{"formula": "amorphous TiO2 with 4.1 OH per nm²", "case": "reaction O-H* + Ru(EtCp)2 → O-Ru(EtCp)* + EtCpH (Ru(EtCp)2 = bis(ethylcyclopentadienyl)ruthenium) at a full inhibitor layer of butanethiol (bound by BuSH + OH* → C4H9S* + H2O; 2.7 per nm²), 1.46 nm² cell", "xc": "HSE06-D3(BJ)//r2SCAN+rVV10", "remark": "not checked against measurements; an unconfirmed saddle; one patch of a glass that a learned potential made", "E_TS relative to the separated reactants [eV]": 1.75, "E_a from the adsorbed state [eV]": 2.68, "transition-state destabilization by the inhibitor (positive if raised), inhibited minus uninhibited surface at their respective best sites [eV]": 1.41}
{"formula": "densified amorphous SiO2", "case": "reaction Si-O + H2O → Si-OH + H-O of one molecule with one Si-O bond, mean over 3 typical bonds", "xc": "r2SCAN on r2SCAN+rVV10 geometries", "remark": "barely checked against measurements; the glass is a bond-switching model; probably about 0.2 eV too low, to judge by coupled cluster on molecules; at some sites the attacked bond doesn't fully break", "E(TS) − E(free molecule) − E(empty glass) [eV]": 1.81}